First-principles data

triclinic Cr3O8Sr2 (space group P-1) was studied in r2SCAN+U and HSE06, where its highest polar longitudinal optical phonon frequency equals 767 cm⁻¹.
Within r2SCAN, tetragonal MgO6PtTe (space group P42nm) (at 300 K) is found to have a cutoff frequency for 50% of the phonon heat transport in 100 nm grains of 109 cm⁻¹ and a cutoff frequency for 90% of the phonon heat transport in 100 nm grains of 216 cm⁻¹.
Mobile holes (h⁺) in orthorhombic AsRhS (space group Pca21) was studied in HSE06 with spin–orbit coupling, where its Seebeck coefficient α for a doping density of 1e+18/cm³ at 900 K equals 738 μV K⁻¹, its Seebeck coefficient α for a doping density of 1e+19/cm³ at 900 K equals 540 μV K⁻¹, its Seebeck coefficient α for a doping density of 1e+20/cm³ at 900 K equals 343 μV K⁻¹ and its Seebeck coefficient α for a doping density of 1e+21/cm³ at 900 K equals 161 μV K⁻¹.
monoclinic PRu2Sb3 (space group Pm) (at 300 K) was studied in r2SCAN, where its upper cut-off frequency enclosing 50% of the integrated spectral thermal conductivity κ(ω) equals 75 cm⁻¹ and its upper cut-off frequency enclosing 90% of the integrated spectral thermal conductivity κ(ω) equals 154 cm⁻¹.
Within r2SCAN+rVV10, monoclinic CuGeO3 (space group C2/m) is found to have an rms vibrational amplitude of copper along a single axis at T = 0 K of 0.041 angstrom, an rms vibrational amplitude of germanium along a single axis at T = 0 K of 0.037 angstrom and an rms vibrational amplitude of oxygen along a single axis at T = 0 K of 0.055 angstrom.
tetragonal AsHgPd5 (space group P4/mmm) was studied in r2SCAN, where its (1/ρ)(dρ/dT) at 300 K equals 0.35 % per K, its 77 K resistivity equals 1.7 uOhm cm, its 300 K resistivity of a 8 nm line along the most conductive of the three axes equals 25 uOhm cm, its current-weighted electron mean free path at 300 K equals 16 nm, its Drude lifetime τ_D at T = 300 K equals 21 fs and its κ_e (Wiedemann–Franz, 300 K) equals 79 W/m·K.
AgAlSnS4 (space group Imma) was studied in HSE06 with spin–orbit coupling, where its carrier concentration n = p in the undoped material at 900 K equals 1.8e+16 cm⁻³.
TiPt8 (space group I4/mmm) was studied in r2SCAN, where its mean vibrational wavenumber of the Ti sublattice equals 207 cm⁻¹ and its mean vibrational wavenumber of the Pt sublattice equals 124 cm⁻¹.